Simulation summary

Formula, Space group, Theory, Result
Sn4Ag3ScSr2, #115, r2SCAN meta-GGA, 4d-projected local density of states at the Fermi level per eV per strontium atom 0.20; 3d-projected local density of states at the Fermi level per eV per scandium atom 0.68; 4d-projected local density of states at the Fermi level per eV per silver atom 0.069; 5s-projected local density of states at the Fermi level per eV per tin atom 0.041; 5p-projected local density of states at the Fermi level per eV per tin atom 0.44
Pd3IrGe4, #6, r2SCAN meta-GGA, 5d-projected local density of states at the Fermi level per eV per iridium atom 0.33; 4d-projected local density of states at the Fermi level per eV per palladium atom 0.16; 4s-projected local density of states at the Fermi level per eV per germanium atom 0.056; 4p-projected local density of states at the Fermi level per eV per germanium atom 0.19
NbTeSe, #156, r2SCAN+rVV10, 4d-projected local density of states at the Fermi level per eV per niobium atom 1.48; 5s-projected local density of states at the Fermi level per eV per tellurium atom 0.012; 5p-projected local density of states at the Fermi level per eV per tellurium atom 0.24; 4p-projected local density of states at the Fermi level per eV per selenium atom 0.32
ZnNi4U, #216, r2SCAN meta-GGA, 6d-projected local density of states at the Fermi level per eV per uranium atom 0.21; 5f-projected local density of states at the Fermi level per eV per uranium atom 2.62; 3d-projected local density of states at the Fermi level per eV per nickel atom 0.81; 3d-projected local density of states at the Fermi level per eV per zinc atom 0.006
Mn4ScSi2, #136, r2SCAN meta-GGA, 3d-projected local density of states at the Fermi level per eV per scandium atom 0.43; 3d-projected local density of states at the Fermi level per eV per manganese atom 0.73; 3p-projected local density of states at the Fermi level per eV per silicon atom 0.21
Ni9V2Hf, #123, r2SCAN meta-GGA, 5d-projected local density of states at the Fermi level per eV per hafnium atom 0.17; 3d-projected local density of states at the Fermi level per eV per vanadium atom 2.26; 3d-projected local density of states at the Fermi level per eV per nickel atom 0.42
FeMnCrGe, #216, r2SCAN meta-GGA, 3d-projected local density of states at the Fermi level per eV per chromium atom 0.52; 3d-projected local density of states at the Fermi level per eV per manganese atom 0.30; 3d-projected local density of states at the Fermi level per eV per iron atom 1.31; 4s-projected local density of states at the Fermi level per eV per germanium atom 0.017; 4p-projected local density of states at the Fermi level per eV per germanium atom 0.14
La2Mg4NiRu, Amm2, r2SCAN meta-GGA, 5d-projected local density of states at the Fermi level per eV per lanthanum atom 0.91; 4f-projected local density of states at the Fermi level per eV per lanthanum atom 0.12; 3d-projected local density of states at the Fermi level per eV per nickel atom 0.44; 4d-projected local density of states at the Fermi level per eV per ruthenium atom 0.66
ZnAg5Sr6, #65, r2SCAN meta-GGA, 4d-projected local density of states at the Fermi level per eV per strontium atom 1.06; 4d-projected local density of states at the Fermi level per eV per silver atom 0.038; 3d-projected local density of states at the Fermi level per eV per zinc atom 0.006
Au4SrTe, #216, r2SCAN meta-GGA, 4d-projected local density of states at the Fermi level per eV per strontium atom 0.002; 5d-projected local density of states at the Fermi level per eV per gold atom 0.001; 5s-projected local density of states at the Fermi level per eV per tellurium atom 0.001; 5p-projected local density of states at the Fermi level per eV per tellurium atom 0.004
Mn2WTi, #123, r2SCAN meta-GGA, 3d-projected local density of states at the Fermi level per eV per titanium atom 0.12; 5d-projected local density of states at the Fermi level per eV per tungsten atom 0.15; 3d-projected local density of states at the Fermi level per eV per manganese atom 0.21
Ga4Mg4La5, #87, r2SCAN meta-GGA, 5d-projected local density of states at the Fermi level per eV per lanthanum atom 0.95; 4f-projected local density of states at the Fermi level per eV per lanthanum atom 0.089; 4s-projected local density of states at the Fermi level per eV per gallium atom 0.023; 4p-projected local density of states at the Fermi level per eV per gallium atom 0.46
BiNbZr2, #123, r2SCAN meta-GGA, 4d-projected local density of states at the Fermi level per eV per zirconium atom 0.57; 4d-projected local density of states at the Fermi level per eV per niobium atom 0.73; 6s-projected local density of states at the Fermi level per eV per bismuth atom 0.039; 6p-projected local density of states at the Fermi level per eV per bismuth atom 0.18
InNi4Y, #65, r2SCAN meta-GGA, 4d-projected local density of states at the Fermi level per eV per yttrium atom 0.46; 3d-projected local density of states at the Fermi level per eV per nickel atom 0.63; 5s-projected local density of states at the Fermi level per eV per indium atom 0.066; 5p-projected local density of states at the Fermi level per eV per indium atom 0.29
Ba3Pt3In, C2/m, r2SCAN meta-GGA, 5d-projected local density of states at the Fermi level per eV per barium atom 0.43; 5d-projected local density of states at the Fermi level per eV per platinum atom 0.16; 5s-projected local density of states at the Fermi level per eV per indium atom 0.059; 5p-projected local density of states at the Fermi level per eV per indium atom 0.63
PuCo2I8, #2, r2SCAN+U+rVV10, 3d-projected local density of states at the Fermi level per eV per cobalt atom 0.039; 6d-projected local density of states at the Fermi level per eV per plutonium atom 0.018; 5f-projected local density of states at the Fermi level per eV per plutonium atom 2.80; 5p-projected local density of states at the Fermi level per eV per iodine atom 0.41